Calculated properties

* homogeneous gas-phase step Ir(Me-amd)(CO)2 + NH2 ⟶ Ir(CH3NC(CH2)NCH3)(CO)2 + NH3, with Me-amd = N,N'-dimethylacetamidinate, Me-amd: N,N'-dimethylacetamidinate: ωB97X-D3(BJ) Hirshfeld charge on the Ir in the first product 0.07 e, N-H distance (new bond in the second product) 1.01 Å, N-H Mayer bond order (new bond in the second product) 1.00, Hirshfeld charge on the N in the second product -0.33 e